HSE06 on r2SCAN geometries run on amorphous In-Zn oxide (In:Zn = 2:1), In atom (bonded to 6 O; to 5 O without the defect; 3.38 Å from the defect) at an O vacancy holding two H (charge +2; as one H on metal and a hydroxyl; the missing O was bonded to 1 In and 2 Zn; nearest metals Zn at 1.7 Å, In at 2.1 Å, Zn at 2.5 Å, In at 3.4 Å and In at 3.5 Å) (remark: such values missed their lab check, which had only other elements; a learned potential made the glass) finished: ¹¹⁵In quadrupolar coupling constant C_Q = -303 MHz
PBEsol ΔSCF on r2SCAN+rVV10 geometries run on bare (111) slab of bixbyite-phase In₂O₃, N atom (bonded to 2 C and Hf; one of 2 alike) of intact adsorbed Hf(NEtMe)4, adsorbate coverage of 0.56 per nm² (remark: not checked against measurements) finished: E_B(N 1s) − E_B(N 1s of N bonded to 2 C and one Hf in gaseous TEMAH) = 0.01 eV
ωB97M-V/SMD//B3LYP-D4 run on aqueous-phase HF₂⁻ attack cleaving the Ti–N linkage of the Ti(OH)₃-NHTi(OH)₃ cluster representing an oxidized titanium nitride surface, 3 additional explicit waters, etchant concentration 1 mol/L, via initial coordination of the entering group to the metal (remark: this method missed its lab check; includes the metal's uptake of water; the metal may hold too few waters; forms with a further bridge, which can be much lower, were left out) finished: ΔG of the product complex vs. separated reactants (25 °C) = -141.7 kJ/mol
TASK run on an O vacancy with added H near the interface of amorphous Al2O3 on amorphous SiO2, 2.6 Å into the amorphous Al2O3 from interface 1 (remark: one site in one model; shallow levels aren't counted; the passivant doesn't stay bonded at the defect; includes a wider rearrangement of the stack; its depth differs with its charge) finished: stable charge state at the VBM of amorphous Al₂O₃ = 3 e, most stable charge state when E_F lies at the CBM of a-Al₂O₃ = -1 e
PBEsol on r2SCAN+rVV10 geometries run on substrate-free Hf₀.₅Zr₀.₅O₂ film with a thickness of 6 cation layers, cut parallel to the (010) plane of the polar Pca21 crystal, polar axis c, Hf and Zr in alternate planes, 2×1 cell, bare, doped with 1 Si for Hf per 53 Å² cell, dopants in the outermost cation layer (remark: not checked against measurements) finished: Si solution energy E_sol (α-cristobalite as source, monoclinic HfO₂ as by-product) = -0.221 eV per Si, doping-induced change in the vacuum level difference (dopant-side surface minus opposite surface) = -0.15 eV
ωB97X-D3(BJ) run on intermediate of the gas-phase reaction Hf(MeCp)2(CH3)2 + HOSiH2OSiH2OH → Hf(OSiH2OSiH2OH)(MeCp)2(CH3) + CH4, singlet, whose only reacting bonds are the old H-O and the new H-C; path: direct proton transfer from the second OH; second reactant: a molecular model of a pair of neighbouring silanols; surface modeled: silica finished: r_Hf–O (bond formed during the reaction) = 4.46 Å, Mayer bond order of the new Hf–O bond made by the reaction = 0.00, r_H–C (bond formed during the reaction) = 1.10 Å, Mayer bond order of the new H–C bond made by the reaction = 0.98, r_H–O (bond formed during the reaction) = 2.02 Å, Mayer bond order of the new H–O bond made by the reaction = 0.04
PBE0-D3(BJ)/SMD//B3LYP-D4 run on oxidative reaction between the ClO⁻ ion and the Si–H bond of SiH₂(GeH₃)–H (model cluster for SiGe) in aqueous medium, 3 additional explicit water molecules, 1 M etchant, stepwise oxidation (remark: this method missed its lab check; the change with temperature is unreliable; only the oxidant's O transfer was searched, and its Cl transfer may be much faster) finished: log10 of the Eyring rate constant per bond (s⁻¹) at 80 °C and 1 M etchant = 1.2
ωB97X-D3(BJ) run on gaseous Co(SiH3)(CO)3⁻, doublet, rearranged, anion of: tricarbonyl(silyl)cobalt finished: Co–Si interatomic distance = 2.269 Å, Co-C distance (min.) = 1.766 Å
r2SCAN-D4/SMD//B3LYP-D4 run on the aqueous cleavage of the Si-Si bond of Si(OH)F-Si on an edge of a ten-atom cage cut from silicon and capped with H, as on a (100) face (a cluster model of silicon) by NH2O⁻, 3 further explicit waters, etchant at 1 mol/L, associative path (remark: this method missed its lab check) finished: ΔG‡(25 °C, largest rise from reactants or any earlier minimum) = 21.9 kJ/mol, log10 of the Eyring rate constant per bond (s⁻¹) at 25 °C and 1 M etchant = 8.9
r2SCAN+rVV10 run on clean InN(0001)-2×2 with In adatoms, reaction Ga(C2H5)3(g) → Ga(C2H5)2* + C2H5* (dissociative adsorption; Ga(C2H5)2 goes to the In adatom and C2H5 to the In rest atom) at an adatom and the nearest rest atom (bare In and bare In), 1.30 nm² cell finished: ΔE_ZPE of the intrinsic activation barrier (adsorbed state → TS) = -0.03 eV, ZPE contribution to the saddle-point energy relative to the separated reactants = -0.04 eV, ΔZPE_ads before reaction = -0.01 eV, zero-point vibrational contribution to the energy of reaction, with the separated reactants as the zero of energy and the product as the final state = -0.01 eV
r2SCAN+rVV10 on rescaled rev-vdW-DF2 geometries run on near-surface diffusion of O deeper into Si/Ti-terminated TiSi(210), axes b < c < a, the most weakly bound atom of an adsorbed layer of 5.1 O atoms/nm² (5 per cell), with the others left on the surface, from its most stable site up to 2.15 Å deep to that 2.15 to 4.3 Å deep (remark: not checked against measurements; not the effective barrier, as the route passes a lower minimum that would trap the atom) finished: energy of the saddle point relative to the starting site, without zero-point energy = 1.38 eV
r2SCAN+rVV10 run on freestanding ZrO₂ membrane with (101) faces and 6 cation layers, derived from the tetragonal P42/nmc polymorph, indexed using lattice constants 3.6 × 3.6 × 5.2 Å, uncoated, 1 V_O and 2 Zr-site Dy per lateral cell of 45 Å², dopants confined to the second cation plane from the top (remark: not checked against measurements) finished: Dy solution energy with bixbyite Dy₂O₃ as the Dy source and monoclinic ZrO₂ as the sink = -0.570 eV per Dy, doping-induced change in the vacuum level difference (dopant-side surface minus opposite surface) = -1.02 eV
rev-vdW-DF2 run on dissociation of adsorbed Si₂H₆ into adsorbed SiH₃SiH₂ and H on the Cl-covered, Si-terminated CoSi₂(111) surface (9.9 Cl nm⁻²), slab area 1.12 × 10⁻¹⁴ cm² per cell (remark: this method missed its lab check on clean surfaces' barriers; the layer has a lower arrangement that the search missed; the surface itself rearranges; the layer rearranges into a higher form than its reference, and a lower one may exist; may include a further rebuilding of the surface; a lower path may have been missed) finished: transition-state energy referenced to the vapor-phase reactant = 1.55 eV
rev-vdW-DF2 run on subsurface interstitial O under the Si-terminated hexagonal MoSi₂(101̄1) surface, most favorable subsurface site in the 2.15–4.3 Å depth range for the most weakly adsorbed atom at a coverage of 5.6 O atoms per nm² (4 per supercell), the rest left on the surface finished: maximum host-atom displacement induced by all O atoms in the cell = 1.03 Å, substrate distortion energy E_dist per cell from all oxygen atoms combined = 2.92 eV
r2SCAN ΔSCF on r2SCAN+rVV10 geometries run on pristine nickel (111) substrate, Ti atom (in C6H18N3Ti; bonded to 3 N, and to 2 Ni of the surface) of the adsorbed product of the step Ti(NMe2)4 → Ti(NMe2)3* + NMe2*, adsorbate coverage of 1.20 per nm² (remark: not checked against measurements; the product may have lower forms; less sure for a transition metal in a compound) finished: core-level Ti 2p3/2 binding-energy shift (relative to Ti bonded to 4 N in gaseous Ti(NMe2)4, after adding the adsorbate-free surface's work function) = -0.90 eV, initial-state part of the Ti 2p3/2 shift (relative to Ti bonded to 4 N in gaseous Ti(NMe2)4, after adding the adsorbate-free surface's work function) = 2.09 eV, final-state (screening) part of the Ti 2p3/2 shift (relative to Ti bonded to 4 N in gaseous Ti(NMe2)4, after adding the adsorbate-free surface's work function) = -2.99 eV
DD-PBE0 on HSE06 geometries run on rutile germanium(IV) oxide, Cr on the Ge site, charge +1, spin 1/2, about D2h symmetry, nucleus: Ge with 6 O at 1.86 to 1.90 Å, 2.89 Å from the atom with the most spin, mean of 2 alike (remark: the isotropic part lacks core polarization) finished: ⁷³Ge isotropic HF parameter a = -22.6 MHz, ⁷³Ge dipolar hyperfine constant T (A∥ = a_iso + 2T) = -0.76 MHz